formula; system; method; remark; result
splitting of CH3N(C)CH2CH2N(CH)CH3* into CH3N(C)CH2CH2NCH3* + CH* on the mixed aluminum/nickel-terminated NiAl(110) surface; -; harmonic transition-state theory on optB88-vdW//rev-vdW-DF2; the same calculation in rev-vdW-DF2 missed its lab check on barriers; "log10 of the forward rate constant in s⁻¹ (200 °C) 6.3; log10 of the forward rate constant in s⁻¹ (300 °C) 7.6; log10 of the forward rate constant in s⁻¹ (400 °C) 8.5; log10 of the backward rate constant in s⁻¹ (300 °C, per site at unit coverages) 5.5"
SiClOCH(CH2N(CH3)2)(CH3)* → SiOCH(CH2N(CH3)2)(CH3)* + Cl* on the Ni/Si-terminated NiSi(111) surface; -; harmonic transition-state theory on rev-vdW-DF2; this method missed its lab check on barriers; "log10 of the forward rate constant in s⁻¹ (200 °C) 7.9; log10 of the forward rate constant in s⁻¹ (300 °C) 8.7; log10 of the forward rate constant in s⁻¹ (400 °C) 9.3; log10 of the backward rate constant in s⁻¹ (300 °C, per site at unit coverages) 2.4"
the reaction HN(CH3)2* → N(CH3)2* + H* on Al/Ir-terminated IrAl(110); -; harmonic transition-state theory on rev-vdW-DF2; this method missed its lab check on barriers; "log10 of the forward rate constant in s⁻¹ (200 °C) 5.2; log10 of the forward rate constant in s⁻¹ (300 °C) 6.5; log10 of the forward rate constant in s⁻¹ (400 °C) 7.5; log10 of the backward rate constant in s⁻¹ (300 °C, per site at unit coverages) 5.8; log10 of the reaction probability per collision from the gas (300 °C) -0.7"
elementary step cyclo[C(CHC)CH(O)CHCCHCH]* → cyclo[C(CHC)CH(O)CHCCCH]* + H* on the Ru(10-11) surface; -; harmonic transition-state theory on r²SCAN+rVV10//rev-vdW-DF2; the same calculation in rev-vdW-DF2 missed its lab check on barriers; "log10 of the forward rate constant in s⁻¹ (200 °C) 6.7; log10 of the forward rate constant in s⁻¹ (300 °C) 7.9; log10 of the forward rate constant in s⁻¹ (400 °C) 8.7; log10 of the backward rate constant in s⁻¹ (300 °C, per site at unit coverages) 6.5"
splitting of CF3C(O)2CHC(O)O* into co-products CF3C(O)O* and CHC(O)O* on the (111) face of copper; -; harmonic transition-state theory on rev-vdW-DF2; this method missed its lab check on barriers; "log10 of the forward rate constant in s⁻¹ (200 °C) 7.1; log10 of the forward rate constant in s⁻¹ (300 °C) 8.3; log10 of the forward rate constant in s⁻¹ (400 °C) 9.1; log10 of the backward rate constant in s⁻¹ (300 °C, per site at unit coverages) 2.8"
reaction Mo(PhEt)* → Mo* + PhEt* on Mo(110) precovered with 8.0 O per nm²; 1.12 nm² cell, PhEt: ethylbenzene; harmonic transition-state theory on RPBE//rev-vdW-DF2; only an estimate, as no saddle converged; "log10 of the forward rate constant in s⁻¹ (200 °C) -2.1; log10 of the forward rate constant in s⁻¹ (300 °C) 0.7; log10 of the forward rate constant in s⁻¹ (400 °C) 2.7"
splitting of chemisorbed HCHO into adsorbed CH2 and an oxygen adatom on Si-terminated MoSi2(112) with the tetragonal structure; -; harmonic transition-state theory on r²SCAN+rVV10//rev-vdW-DF2; "the same calculation in rev-vdW-DF2 missed its lab check on barriers; the surface itself rearranges"; "log10 of the forward rate constant in s⁻¹ (200 °C) 3.4; log10 of the forward rate constant in s⁻¹ (300 °C) 5.1; log10 of the forward rate constant in s⁻¹ (400 °C) 6.3; log10 of the backward rate constant in s⁻¹ (300 °C, per site at unit coverages) -3.0; log10 of the reaction probability per collision from the gas (300 °C) 0.0"
loss of CH3 from Al(CH3)2Cl* to give Al(CH3)Cl* + CH3* on Al-terminated θ-CuAl2(001) already covered by 6.8 CH3 per nm²; supercell area of 1.46 nm²; harmonic transition-state theory on RPBE//rev-vdW-DF2; "the surface itself rearranges; the layer rearranges into a higher form than its reference, and a lower one may exist; may be too fast, as any rise to the separated fragments isn't counted; the reactant is unbound in this method, so this means little"; "log10 of the forward rate constant in s⁻¹ (200 °C) -17.3; log10 of the forward rate constant in s⁻¹ (300 °C) -12.5; log10 of the forward rate constant in s⁻¹ (400 °C) -9.2"
the reaction SiCl3CH3* → CH3* + SiCl3* on Si-terminated TaSi2(10-12); -; harmonic transition-state theory on r²SCAN+rVV10//rev-vdW-DF2; the same calculation in rev-vdW-DF2 missed its lab check on barriers; "log10 of the forward rate constant in s⁻¹ (200 °C) -6.1; log10 of the forward rate constant in s⁻¹ (300 °C) -3.0; log10 of the forward rate constant in s⁻¹ (400 °C) -0.7; log10 of the backward rate constant in s⁻¹ (300 °C, per site at unit coverages) -7.0; log10 of the reaction probability per collision from the gas (300 °C) -15.6"
formation of SiOC(CH3)(CHC(CH3)(O))* and Cl* from SiClOC(CH3)(CHC(CH3)(O))* on MnP-structured RhSi(011) terminated by Si atoms (axes chosen so that b < a < c); -; harmonic transition-state theory on r²SCAN+rVV10//rev-vdW-DF2; the same calculation in rev-vdW-DF2 missed its lab check on barriers; "log10 of the forward rate constant in s⁻¹ (200 °C) 7.1; log10 of the forward rate constant in s⁻¹ (300 °C) 8.1; log10 of the forward rate constant in s⁻¹ (400 °C) 8.8; log10 of the backward rate constant in s⁻¹ (300 °C, per site at unit coverages) 12.0"
formation of N(CH3)2* and NH2* from (CH3)2NNH2* on the Mo/N-terminated (001) facet of β-phase Mo2N; -; harmonic transition-state theory on optB88-vdW//rev-vdW-DF2; the same calculation in rev-vdW-DF2 missed its lab check on barriers; "log10 of the forward rate constant in s⁻¹ (200 °C) 11.9; log10 of the forward rate constant in s⁻¹ (300 °C) 12.2; log10 of the forward rate constant in s⁻¹ (400 °C) 12.3; log10 of the backward rate constant in s⁻¹ (300 °C, per site at unit coverages) -5.2; log10 of the reaction probability per collision from the gas (300 °C) 0.0"
the reaction Al(CH3)3* + ScCl3* → Al(CH3)3Cl* + ScCl2* on Al/Sc-terminated Al3Sc(111); -; harmonic transition-state theory on optB88-vdW//rev-vdW-DF2; "the same calculation in rev-vdW-DF2 missed its lab check on barriers; only an estimate, as no saddle converged"; "log10 of the forward rate constant in s⁻¹ (200 °C, per site at unit coverages) 0.2; log10 of the forward rate constant in s⁻¹ (300 °C, per site at unit coverages) 2.2; log10 of the forward rate constant in s⁻¹ (400 °C, per site at unit coverages) 3.6"
the reaction TiCpCl3* + H* → TiCpCl2* + HCl* on Al-terminated Al3Ti(110); -; harmonic transition-state theory on r²SCAN+rVV10//rev-vdW-DF2; "the same calculation in rev-vdW-DF2 missed its lab check on barriers; may include the slab's own magnetism; only an estimate, as no saddle converged"; "log10 of the forward rate constant in s⁻¹ (200 °C, per site at unit coverages) 2.6; log10 of the forward rate constant in s⁻¹ (300 °C, per site at unit coverages) 4.3; log10 of the forward rate constant in s⁻¹ (400 °C, per site at unit coverages) 5.6; log10 of the backward rate constant in s⁻¹ (300 °C, per site at unit coverages) 8.3"
CH3CHCH* → CH3CCH* + H* on Co(0001); -; harmonic transition-state theory on optB88-vdW//rev-vdW-DF2; the same calculation in rev-vdW-DF2 missed its lab check on barriers; "log10 of the forward rate constant in s⁻¹ (200 °C) 10.3; log10 of the forward rate constant in s⁻¹ (300 °C) 10.7; log10 of the forward rate constant in s⁻¹ (400 °C) 11.0; log10 of the backward rate constant in s⁻¹ (300 °C, per site at unit coverages) 4.2"
the reaction Co(iPr-amd)2* → Co(CH3CH(CH3)NC(CH3)NC(CH3)CH3)(iPr-amd)* + H* on Co/Si-terminated CoSi(100); iPr-amd: N,N'-diisopropylacetamidinate; harmonic transition-state theory on RPBE//rev-vdW-DF2; "close to its periodic image, so may depend on the cell's size; may be bound too weakly, as this method favours another spin"; "log10 of the forward rate constant in s⁻¹ (200 °C) 5.4; log10 of the forward rate constant in s⁻¹ (300 °C) 6.7; log10 of the forward rate constant in s⁻¹ (400 °C) 7.6"
Ti(NH3)I3* → Ti(NH2)I3* + H* on N/Ti-terminated TiN(100); -; harmonic transition-state theory on rev-vdW-DF2; this method missed its lab check on barriers; "log10 of the forward rate constant in s⁻¹ (200 °C) 8.7; log10 of the forward rate constant in s⁻¹ (300 °C) 9.3; log10 of the forward rate constant in s⁻¹ (400 °C) 9.8; log10 of the backward rate constant in s⁻¹ (300 °C, per site at unit coverages) 4.0"
reaction Ti(N(CH3)2)2Cl2* → Ti(N(CH3)2)2Cl* + Cl* on Si-terminated C54-TiSi2(111); -; harmonic transition-state theory on rev-vdW-DF2; this method missed its lab check on barriers; "log10 of the forward rate constant in s⁻¹ (200 °C) 4.1; log10 of the forward rate constant in s⁻¹ (300 °C) 5.6; log10 of the forward rate constant in s⁻¹ (400 °C) 6.7; log10 of the backward rate constant in s⁻¹ (300 °C, per site at unit coverages) 8.6; log10 of the reaction probability per collision from the gas (300 °C) -1.3"
CH3NC(CH3)NC* + O* → CH2NC(CH3)NC* + OH* step on the (111) surface of Rh; -; harmonic transition-state theory on RPBE//rev-vdW-DF2; -; "log10 of the forward rate constant in s⁻¹ (200 °C, per site at unit coverages) -1.7; log10 of the forward rate constant in s⁻¹ (300 °C, per site at unit coverages) 0.7; log10 of the forward rate constant in s⁻¹ (400 °C, per site at unit coverages) 2.5; log10 of the backward rate constant in s⁻¹ (300 °C, per site at unit coverages) 3.2"
reaction cyclo[CH2CH2CH2CHCH]* → cyclo[CH2CH2CHCHCH]* + H* on Si-terminated TiSi(210) (axes b < c < a); -; harmonic transition-state theory on r²SCAN+rVV10//rev-vdW-DF2; the same calculation in rev-vdW-DF2 missed its lab check on barriers; "log10 of the forward rate constant in s⁻¹ (200 °C) 5.4; log10 of the forward rate constant in s⁻¹ (300 °C) 6.6; log10 of the forward rate constant in s⁻¹ (400 °C) 7.4; log10 of the backward rate constant in s⁻¹ (300 °C, per site at unit coverages) 10.2; log10 of the reaction probability per collision from the gas (300 °C) -2.9"
the reaction Ir(cyclo[CCH2CH2CHCHCH2CH2CH])* → Ir* + cyclo[CCH2CH2CHCHCH2CH2CH]* on Ir(211); -; harmonic transition-state theory on optB88-vdW//rev-vdW-DF2; "the same calculation in rev-vdW-DF2 missed its lab check on barriers; a much lower path may exist"; "log10 of the forward rate constant in s⁻¹ (200 °C) -3.8; log10 of the forward rate constant in s⁻¹ (300 °C) -0.7; log10 of the forward rate constant in s⁻¹ (400 °C) 1.5; log10 of the backward rate constant in s⁻¹ (300 °C, per site at unit coverages) 2.6"
reaction C6H6* → cyclo[CCHCHCHCHCH]* + H* on Si-terminated tetragonal WSi2(112); -; harmonic transition-state theory on rev-vdW-DF2; this method missed its lab check on barriers; "log10 of the forward rate constant in s⁻¹ (200 °C) 1.3; log10 of the forward rate constant in s⁻¹ (300 °C) 3.6; log10 of the forward rate constant in s⁻¹ (400 °C) 5.3; log10 of the backward rate constant in s⁻¹ (300 °C, per site at unit coverages) -1.0; log10 of the reaction probability per collision from the gas (300 °C) -5.2"
step Ti(N(CH3)2)* → Ti* + N(CH3)2* on the Si/Ti-terminated Ti5Si3(0001) surface; -; harmonic transition-state theory on r²SCAN+rVV10//rev-vdW-DF2; "the same calculation in rev-vdW-DF2 missed its lab check on barriers; run without spin, with rev-vdW-DF2's change with spin added; the program warned about an electronic state"; "log10 of the forward rate constant in s⁻¹ (200 °C) 4.8; log10 of the forward rate constant in s⁻¹ (300 °C) 6.2; log10 of the forward rate constant in s⁻¹ (400 °C) 7.2; log10 of the backward rate constant in s⁻¹ (300 °C, per site at unit coverages) 6.3"
reaction Ti(C2H5)CpCl2* + H* → TiCpCl2* + C2H6* on Al-terminated γ-TiAl(110); -; harmonic transition-state theory on optB88-vdW//rev-vdW-DF2; "the same calculation in rev-vdW-DF2 missed its lab check on barriers; the barrier may be far too high, as the path may not begin at the reactant's lowest pose"; "log10 of the forward rate constant in s⁻¹ (200 °C, per site at unit coverages) -1.6; log10 of the forward rate constant in s⁻¹ (300 °C, per site at unit coverages) 1.0; log10 of the forward rate constant in s⁻¹ (400 °C, per site at unit coverages) 2.8; log10 of the backward rate constant in s⁻¹ (300 °C, per site at unit coverages) -6.6"
SiI2OCH3* → CH3O* + SiI2* on Si-terminated NbSi2(10-12); -; harmonic transition-state theory on rev-vdW-DF2; this method missed its lab check on barriers; "log10 of the forward rate constant in s⁻¹ (200 °C) 9.6; log10 of the forward rate constant in s⁻¹ (300 °C) 10.2; log10 of the forward rate constant in s⁻¹ (400 °C) 10.6"
reaction cyclo[CH(SiH)CHCHCHCH]* → (Cp)* + SiH* on Sc/Si-terminated ScSi(010) (axes c < a < b); -; harmonic transition-state theory on rev-vdW-DF2; "this method missed its lab check on barriers; the program warned about an electronic state; the saddle has no imaginary mode on a rigid slab"; "log10 of the forward rate constant in s⁻¹ (200 °C) 9.8; log10 of the forward rate constant in s⁻¹ (300 °C) 10.3; log10 of the forward rate constant in s⁻¹ (400 °C) 10.6; log10 of the backward rate constant in s⁻¹ (300 °C, per site at unit coverages) -1.9"
the reaction cyclo[CCHCHCHCH]* → cyclo[CCCHCHCH]* + H* on Ni-terminated δ-Ni2Si(100) (axes b < a < c); -; harmonic transition-state theory on r²SCAN+rVV10//rev-vdW-DF2; the same calculation in rev-vdW-DF2 missed its lab check on barriers; "log10 of the forward rate constant in s⁻¹ (200 °C) 6.1; log10 of the forward rate constant in s⁻¹ (300 °C) 7.4; log10 of the forward rate constant in s⁻¹ (400 °C) 8.4; log10 of the backward rate constant in s⁻¹ (300 °C, per site at unit coverages) 7.9"
elementary step cyclo[CH2CH2CH2CH2CHCH]* → cyclo[CH2CH2CH2CHCHCH]* + H* on the W(110) surface; -; harmonic transition-state theory on r²SCAN+rVV10//rev-vdW-DF2; the same calculation in rev-vdW-DF2 missed its lab check on barriers; "log10 of the forward rate constant in s⁻¹ (200 °C) 11.2; log10 of the forward rate constant in s⁻¹ (300 °C) 11.5; log10 of the forward rate constant in s⁻¹ (400 °C) 11.8; log10 of the backward rate constant in s⁻¹ (300 °C, per site at unit coverages) 5.1; log10 of the reaction probability per collision from the gas (300 °C) 0.0"
reaction Ru(CH3)Cl(CO)3* + H* → RuCl(CO)3* + CH4* on Al-terminated RuAl(100); -; harmonic transition-state theory on RPBE//rev-vdW-DF2; -; "log10 of the forward rate constant in s⁻¹ (200 °C, per site at unit coverages) 0.3; log10 of the forward rate constant in s⁻¹ (300 °C, per site at unit coverages) 2.5; log10 of the forward rate constant in s⁻¹ (400 °C, per site at unit coverages) 4.0; log10 of the backward rate constant in s⁻¹ (300 °C, per site at unit coverages) -7.7"
the reaction Al(Me-amd)I2* → Al(Me-amd)I* + I* on Al/Co-terminated CoAl(110); Me-amd: N,N'-dimethylacetamidinate; harmonic transition-state theory on optB88-vdW//rev-vdW-DF2; "the same calculation in rev-vdW-DF2 missed its lab check on barriers; an adsorbate has partly split"; "log10 of the forward rate constant in s⁻¹ (200 °C) 11.6; log10 of the forward rate constant in s⁻¹ (300 °C) 11.8; log10 of the forward rate constant in s⁻¹ (400 °C) 11.9"
SiF3I_ads → SiF3_ads + I_ads on silicon-terminated NiSi2(111); -; harmonic transition-state theory on rev-vdW-DF2; this method missed its lab check on barriers; "log10 of the forward rate constant in s⁻¹ (200 °C) 8.6; log10 of the forward rate constant in s⁻¹ (300 °C) 9.2; log10 of the forward rate constant in s⁻¹ (400 °C) 9.7; log10 of the backward rate constant in s⁻¹ (300 °C, per site at unit coverages) 0.2; log10 of the reaction probability per collision from the gas (300 °C) -4.5"
CH3CHCH* → CH2CHCH* + H* on Co/Si-terminated CoSi2(110); -; harmonic transition-state theory on optB88-vdW//rev-vdW-DF2; the same calculation in rev-vdW-DF2 missed its lab check on barriers; "log10 of the forward rate constant in s⁻¹ (200 °C) 3.2; log10 of the forward rate constant in s⁻¹ (300 °C) 4.8; log10 of the forward rate constant in s⁻¹ (400 °C) 5.9; log10 of the backward rate constant in s⁻¹ (300 °C, per site at unit coverages) 5.6"
decomposition of adsorbed Ta(N(CH3)2)(NH) to adsorbed Ta(NH) and N(CH3)2 on the nitrogen-terminated (10-11) surface of ε-TaN; -; harmonic transition-state theory on rev-vdW-DF2; this method missed its lab check on barriers; "log10 of the forward rate constant in s⁻¹ (200 °C) 4.6; log10 of the forward rate constant in s⁻¹ (300 °C) 6.2; log10 of the forward rate constant in s⁻¹ (400 °C) 7.2; log10 of the backward rate constant in s⁻¹ (300 °C, per site at unit coverages) 7.3"